Simulation summary

- TiO2(B) in C2/m, +4.5% shear strain between [001] and [010]: PBEsol+DMFT largest lasting moment of a d shell in the paramagnet 0.025 μB, largest instantaneous moment of a d shell 1.175 μB
- Ti2Au2AlTl in P-4m2: PBEsol+DMFT largest lasting moment of a d shell in the paramagnet 0.003 μB, largest instantaneous moment of a d shell 1.671 μB
- Mn2Co4SiGe in P4/mmm: PBEsol+DMFT largest lasting moment of a d shell in the paramagnet 3.373 μB, largest instantaneous moment of a d shell 3.556 μB
- ordered Mn₃Si₀.₅Ge₀.₅C in I4̄2m, +2% biaxial strain in the (001) plane: PBEsol+DMFT largest lasting moment of a d shell in the paramagnet 2.171 μB, largest instantaneous moment of a d shell 2.791 μB
- Ni₂CuIn in P4/mmm: PBEsol+DMFT largest lasting moment of a d shell in the paramagnet 0.061 μB, largest instantaneous moment of a d shell 0.967 μB, mass enhancement of the quasiparticles 1.355
- CaRhCl₆ in R3̄, +2.25% shear strain between [0001] and [11-20]: PBEsol+DMFT largest lasting moment of a d shell in the paramagnet 0.533 μB, largest instantaneous moment of a d shell 1.371 μB, mass enhancement of the quasiparticles 1.548
- Sr₂Ti₂O₅ in P4/mmm: PBEsol+DMFT largest lasting moment of a d shell in the paramagnet 0.185 μB, largest instantaneous moment of a d shell 1.314 μB, mass enhancement of the quasiparticles 1.308
- Sc4Co2NiZn in R-3m: PBEsol+DMFT largest lasting moment of a d shell in the paramagnet 0.279 μB, largest instantaneous moment of a d shell 1.437 μB, mass enhancement of the quasiparticles 1.327